* triclinic AsAuO4Pb (space group #2): DD-RSH-CAM computed E_g (direct) 4.337 eV
* spinel Ga2O4Zn (space group #227): HSE06 hybrid DFT computed E_g (direct) 4.609 eV
* rhombohedral AgScSe2 (space group #160), uniaxial [0001] strain of -1.5%: N12-SX computed E_g (direct) 2.574 eV
* orthorhombic AuBiCsNa (space group #40): r2SCAN meta-GGA computed E_g (direct) 0.737 eV
* BeCu2BrCl3 (space group Cm), -1.6% biaxial strain in the (010) plane: HSE06 hybrid DFT computed E_g (direct) 3.877 eV, E_strain 1.825 meV per atom, avg. in-plane stress (+ = tension) -0.812 GPa
* tetragonal CuInS4Si (space group #82), -0.5% biaxial strain parallel to (001): revM06 computed E_g (direct) 4.551 eV
* CaO2 (space group Cmcm), +1.5% biaxial strain in the (001) plane: HSEsol computed E_g (direct) 4.853 eV
* rhombohedral ordered Cd0.5Hg0.5Te (space group #160): HISS computed E_g (direct) 0.867 eV
* CuAu-ordered AgInS2: revPBE0 computed E_g (direct) 2.093 eV; vs experiment: AgInS2 (chalcopyrite, I-42d): band gap = 1.9 eV (298 K, low-temperature form)
* rhombohedral HfO3Zn (space group #148): HSE06 hybrid DFT computed E_g (direct) 5.998 eV
* monoclinic ordered LiGaSe0.5Te1.5 (space group #5): HSE06 hybrid DFT computed E_g (direct) 2.629 eV
* tetragonal HgNa2Te2 (space group #139): evGW0@r²SCAN computed E_g (direct) 3.018 eV, optical transition energy (median) 6.175 eV
* orthorhombic N2O3Ti3 (space group #63): RS-DDH+SOC computed E_g (direct) 2.728 eV
* triclinic ordered AgCdInTe0.5Se2.5 (space group #1): HISS+SOC computed E_g (direct) 1.095 eV, hole conductivity effective mass (directional harmonic mean) 0.257 m0
* CaMgS2 (space group R-3m): HSE06 hybrid DFT computed E_g (direct) 4.696 eV
* tetragonal GaIn2P3 (space group #119), at 4 GPa: HSE06 hybrid DFT computed E_g (direct) 1.955 eV